First-principles data

formula	space group	functional	result
Ni$_{2}$PtTa	#123	DFT-PBEsol	average DOS within approximately ±0.2 eV of the Fermi level 1.272 states/eV per atom; mean Fermi velocity ⟨v$_{F}$⟩ 1.898 10⁵ m/s
MoNbTi$_{2}$Si$_{4}$	#47	DFT (LDA)	average DOS within approximately ±0.2 eV of the Fermi level 0.542 states/eV per atom